{"formula": "SbAs3Te6", "sg": "P21/m", "case": "(10-2) surface", "xc": "r2SCAN+rVV10", "VBM depth below vacuum [eV]": 4.81}
{"formula": "BaSr2AlO4F", "sg": "I4/mcm", "case": "(101) surface", "xc": "r²SCAN", "VBM depth below vacuum [eV]": 4.98}
{"formula": "Ca1 Li1 Sb1", "sg": "#62", "case": "(210)-oriented surface", "xc": "r2SCAN+rVV10", "VBM depth below vacuum [eV]": 4.32}
{"formula": "B1 Ga3 N4", "sg": "#8", "case": "(010)-oriented surface", "xc": "r²SCAN", "VBM depth below vacuum [eV]": 5.63}
{"formula": "S4 Sn1 Sr3", "sg": "#65", "case": "(201)-oriented surface", "xc": "r2SCAN+rVV10", "VBM depth below vacuum [eV]": 4.09}
{"formula": "Sn5S6", "sg": "P-1", "case": "(100) surface", "xc": "r²SCAN", "VBM depth below vacuum [eV]": 5.29}
{"formula": "ZnAl2O4 spinel", "sg": "Fd-3m", "case": "(100) surface", "xc": "r²SCAN", "VBM depth below vacuum [eV]": 6.10}
{"formula": "Mg3MnTe4", "sg": "P-4m2", "case": "(114) surface", "xc": "r²SCAN", "VBM depth below vacuum [eV]": 5.81}
{"formula": "Al2O3", "sg": "R-3", "case": "(21-31) surface", "xc": "r²SCAN", "VBM depth below vacuum [eV]": 6.23}
{"formula": "Al3 Ca3 O14 Sb1 Si2", "sg": "#150", "case": "(10-10)-oriented surface", "xc": "r²SCAN", "VBM depth below vacuum [eV]": 6.70}
{"formula": "BaTiN2", "sg": "P4/nmm", "case": "(001) surface", "xc": "r²SCAN", "VBM depth below vacuum [eV]": 1.78}
{"formula": "SrV2O6", "sg": "Pnma", "case": "(001) surface", "xc": "r2SCAN+U", "VBM depth below vacuum [eV]": 7.14}
{"formula": "TlYS2", "sg": "R-3m", "case": "(0001) surface", "xc": "r2SCAN+rVV10", "VBM depth below vacuum [eV]": 4.50}
{"formula": "ordered Ga1.5Al0.5O3", "sg": "#2", "case": "(010)-oriented surface", "xc": "r²SCAN", "VBM depth below vacuum [eV]": 7.20}
{"formula": "Ga2 Se5", "sg": "#12", "case": "(20-1)-oriented surface", "xc": "r2SCAN+rVV10", "VBM depth below vacuum [eV]": 5.52}
{"formula": "monoclinic wolframite ScNbO4", "case": "(010)-oriented surface", "xc": "r²SCAN", "VBM depth below vacuum [eV]": 7.34}